Calculated properties

* pristine rhodium (111) substrate, C atom (in C4CrO4; bonded to O and Cr, and to Rh of the surface; C-O 1.21 Å, C-Cr 1.90 Å, C-surface Rh 2.10 Å) of reacted Cr(CO)6 (split into C4CrO4 (on Rh) and 2 × CO (on Rh)), at a coverage of 1.01/nm²: r²SCAN+rVV10 (remark: other products may be lower) height relative to the topmost heavy atom of the surface before adsorption 1.9 Å